Computed values

1. single-layer MoS2 with an amorphous SiO2 overlayer, added F atom (bonded to 2 Mo at 2.12 to 2.13 Å with an angle of 95°; 1.8 Å into the monolayer MoS2 from the interface) at an S vacancy with added 2 F (charge -1; spin moment 1 μB; 0.7 Å into the monolayer MoS2 from the interface) in a stack: HSE06 on HSE06+D3(BJ) geometries (remark: one small model of the interface; includes a wider rearrangement of the stack; atoms move off their sites) intrinsic-atomic-orbital (IAO) charge of F (ground state) -0.51 e
2. SiO2 on the polar faces of 4H-SiC (model 4), added F atom (bonded to 1 Si at 1.68 Å; 2.4 Å into the amorphous SiO2 from the interface at the Si face (0001) of 4H-SiC) at a regular C-C bond with added 2 F (charge -2; 0.2 Å into the amorphous SiO2 from the interface at the Si face (0001) of 4H-SiC) in a stack: DFT-HSE06 (remark: one small model of the interface; the passivant doesn't stay bonded at the defect) intrinsic-atomic-orbital (IAO) charge of F (ground state) -0.61 e